With LAK on r2SCAN geometries, we obtain for an O atom (bonded to 2 In and 2 Zn; 3.47 Å from the defect) at an O vacancy (charge +2; the missing O was bonded to 2 Ga and 1 Zn; nearest metals Ga at 1.9 Å, Zn at 1.9 Å, Ga at 2.0 Å, Zn at 3.2 Å and Zn at 3.3 Å) in amorphous InGaZnO₄ quenched at 3 K/ps (remark: such values missed their lab check; a learned potential made the glass) a ¹⁷O quadrupole coupling constant (C_Q) of -2.31 MHz.
Calculations on the reaction O-[C3H9Si]* + Hf(MeCp)2Me(OMe) → O-Hf(MeCp)2(OMe)* + [C3H9Si]Me (Hf(MeCp)2Me(OMe) = methoxo(methyl)bis(methylcyclopentadienyl)hafnium) at a full inhibitor layer of (dimethylamino)trimethylsilane (bound by SiMe3(NMe2) + H* → SiC3H9* + C2H7N; 2.8 per nm²), less one molecule per cell, on a-SiO₂ slab with 4.1 surface OH per nm² (1.45 nm² of surface per supercell) with r2SCAN+rVV10 (remark: not checked against measurements; a spectator ligand has slipped on or left its metal; one patch of a glass that a learned potential made; the slab has a lower form) yield a reaction energy from the separated reactants to the adsorbed products of 0.50 eV.